DFT results

When a neutral O vacancy (3-fold site) in Hf2ZrTiO8 (I-42m) (24-atom cell, from the pure elements) is calculated with DFT-PBEsol, the E$_{f}$ is 6.03 eV.
We ran PET-OMAD-S+D3(BJ) (machine-learned potential) on a neutral missing C atom (VC) (site 4 of 6) in C$_{6}$Si$_{5}$Sn (No. 156) (48-atom cell, from the pure elements) and found that its E$_{f}$ is 3.04 eV.
When the neutral N self-interstitial (N$_\text{i}$) in CIn$_{4}$N$_{3}$ (No. 221) (32-atom cell, from the pure elements) is calculated with SevenNet-l3i5 (machine-learned potential), the E$_{f}$ is -0.86 eV.
When a neutral P vacancy (site 1 of 3) in Ga5AlP3As3 (Pm) (24-atom cell, from the pure elements) is calculated with DFT-r2SCAN (remark: doubtful: it includes the strain energy of another functional's geometry), the E$_{f}$ is 4.02 eV.
We ran PET-OMat-S (machine-learned potential) on neutral Li in an interstitial position (Li$_\text{i}$) in calcite-type BGaO$_{3}$ (40-atom cell, from the pure elements) and found that its E$_{f}$ is 0.25 eV.
We ran SevenNet-l3i5 (machine-learned potential) on the neutral Hg self-interstitial (Hg$_\text{i}$) in Cl$_{6}$Cs$_{2}$GeHg (No. 38) (30-atom cell, from the pure elements) and found that its E$_{f}$ is 1.18 eV.
We ran DFT (LDA) on a neutral missing O atom (VO) (site 1 of 3) in GeO$_{8}$Si$_{3}$ (No. 65) (24-atom cell, from the pure elements) (remark: doubtful: it includes the strain energy of another functional's geometry) and found that its E$_{f}$ is 5.96 eV.
We ran SevenNet-l3i5 (machine-learned potential) on a neutral Te vacancy (site 2 of 2) in Cd2Zn3S3Te2 (R3m) (30-atom cell, from the pure elements) and found that its E$_{f}$ is 2.73 eV.
When a neutral missing S atom (VS) in PdPt$_{3}$S$_{4}$ (No. 69) (24-atom cell, from the pure elements) is calculated with DFT-r2SCAN, the E$_{f}$ is 3.64 eV.
When a neutral Se vacancy (site 2 of 4) in Pb6SnSe7 (I4/mmm) (28-atom cell, from the pure elements) is calculated with PET-OMAD-S (machine-learned potential), the E$_{f}$ is 1.91 eV.
When a neutral missing In atom (VIn) in chalcopyrite AgInSe$_{2}$ (32-atom cell, from the pure elements) is calculated with DFT-r2SCAN, the E$_{f}$ is 4.02 eV.
We ran DFT-PBE on a neutral missing C atom (VC) in CHf$_{2}$Sn MAX phase (32-atom cell, from the pure elements) (remark: doubtful) and found that its E$_{f}$ is 3.24 eV.
We ran PW91 on neutral Si on the Sn site (SiSn) in C$_{3}$Si$_{2}$Sn (No. 156) (54-atom cell, from the pure elements) (remark: doubtful: it includes the strain energy of another functional's geometry) and found that its E$_{f}$ is -3.46 eV.
We ran PBE+D3(BJ) on a neutral Se vacancy (site 2 of 3) in Sn2SSe3 (P3m1) (24-atom cell, from the pure elements) and found that its E$_{f}$ is 1.35 eV.
When neutral Pd on the Bi site (PdBi) in BiPd (No. 194) (32-atom cell, Pd-rich) is calculated with PET-MAD-S 1.6 (machine-learned potential), the E$_{f}$ is 0.63 eV.
When a neutral missing Se atom (VSe) (site 1 of 2) in epsilon-GaSe (32-atom cell, Ga-rich) is calculated with optB86b-vdW (remark: doubtful: it includes the strain energy of another functional's geometry), the E$_{f}$ is 1.68 eV.
We ran PET-OMat-S (machine-learned potential) on neutral Si on the N site (SiN) (site 8 of 8) in GeN$_{8}$Si$_{5}$ (No. 6) (28-atom cell, from the pure elements) and found that its E$_{f}$ is 8.18 eV.
When a neutral missing Cd atom (VCd) (site 2 of 2) in Cd$_{2}$MgSe$_{4}$Zn (No. 82) (32-atom cell, from the pure elements) is calculated with PBEsol+D3 (remark: doubtful: it includes the strain energy of another functional's geometry), the E$_{f}$ is 3.77 eV.
We ran revPBE on a neutral As vacancy (next to 1 Ga and 3 In) in InGaAs2 (R3m) (32-atom cell, from the pure elements) (remark: doubtful: it includes the strain energy of another functional's geometry) and found that its E$_{f}$ is 1.92 eV.
When a neutral missing Au atom (VAu) in Au$_{2}$O$_{4}$Sr (No. 88) (28-atom cell, from the pure elements) is calculated with MACE-MPA-0 (machine-learned potential), the E$_{f}$ is 3.46 eV.
When neutral Si on the Ge site (SiGe) in zinc-blende GeSi (54-atom cell, Ge-rich) is calculated with PET-OMat-S (machine-learned potential), the E$_{f}$ is -0.08 eV.
When neutral Ir on the Ni site (IrNi) (next to 4 Ge and 2 Si) in Ge$_{2}$IrNi$_{3}$Si$_{2}$ (No. 107) (32-atom cell, from the pure elements) is calculated with DFT-r2SCAN (remark: doubtful: it includes the strain energy of another functional's geometry), the E$_{f}$ is -0.17 eV.
We ran optB88-vdW on a neutral C vacancy (next to 2 Hf and 3 Ta) in TaHfC2 (P-6m2) (32-atom cell, from the pure elements) (remark: doubtful: it includes the strain energy of another functional's geometry) and found that its E$_{f}$ is 2.85 eV.
We ran DFT-PBEsol on a neutral missing In atom (VIn) in CuPt-ordered GaInP$_{2}$ (28-atom cell, from the pure elements) and found that its E$_{f}$ is 3.70 eV.
We ran DFT-PBEsol on a neutral Sb interstitial in CuPt-ordered Ga2AsSb (R3m) (28-atom cell, from the pure elements) and found that its E$_{f}$ is 2.86 eV.
When the neutral Zn self-interstitial (Zn$_\text{i}$) in CdMg$_{2}$O$_{4}$Zn (No. 156) (32-atom cell, from the pure elements) is calculated with DFT (LDA) (remark: doubtful: it includes the strain energy of another functional's geometry), the E$_{f}$ is 1.49 eV.
When a neutral Sn vacancy in GeSi2C2Sn (P3m1) (24-atom cell, from the pure elements) is calculated with PET-OMAD-S (machine-learned potential), the E$_{f}$ is 4.28 eV.
When a neutral B vacancy in Ni2B (I4/mcm) (24-atom cell, B-rich) is calculated with PET-MAD-S 1.6 (machine-learned potential), the E$_{f}$ is 1.19 eV.
We ran DFT (LDA) on neutral Cu in an interstitial position (Cu$_\text{i}$) in Pb$_{6}$SSe$_{3}$Te$_{2}$ (No. 156) (48-atom cell, from the pure elements) (remark: doubtful) and found that its E$_{f}$ is 0.91 eV.
When a neutral missing Mo atom (VMo) in MoN$_{2}$W (No. 26) (32-atom cell, from the pure elements) is calculated with DFT-r2SCAN, the E$_{f}$ is 0.41 eV.
We ran DFT-r2SCAN on a neutral Ge-on-Si antisite (site 3 of 7) in GeSi7 (P1) (32-atom cell, Ge-rich) (remark: doubtful: it includes the strain energy of another functional's geometry) and found that its E$_{f}$ is 0.05 eV.
When a neutral missing Si atom (VSi) (site 2 of 4) in C$_{5}$Si$_{4}$Sn (No. 156) (30-atom cell, from the pure elements) is calculated with DFT-PBE, the E$_{f}$ is 7.03 eV.